When an added Mg atom (bonded to 5 O at 1.99 to 2.19 Å; 3.2 Å into the monoclinic ZrO2(010) from the electrode's outer plane) at Mg on Zr's site (3.2 Å into the monoclinic ZrO2(010) from the electrode's outer plane) in a stack of monoclinic ZrO2(010) between TiN(001) electrodes with 5.5 more O per nm² is calculated with LAK ΔSCF on r2SCAN geometries (remark: atoms' shifts narrowly missed their lab check; one small model of the interface; includes a wider rearrangement of the stack; the oxide's binding energies are probably too high), the Mg 2p XPS peak position in binding energy (EF = 0, calibrated to one measured peak) is 50.34 eV.